First-principles data

TeO glass (atomic ratio Te:O = 33.3:66.7), S substituting for O
functional: HSE
remark: this method missed its lab check; a learned potential made the glass; often inside a band
σ of the vertical level E − E$_{V}$ over sites, q = 0 → +1: 0.13 eV

HfAlLuO$_{x}$ glass (Hf:Al:Lu = 52:38:10)
functional: r²SCAN+rVV10
remark: a learned potential made the glass
volumetric mass density: 7.459 g/cm³
Young's modulus (Y): 149.711 GPa
average cation coordination: 5.695
mean bond length: 2.034 Å
E$_{form}$: -3.551 eV/atom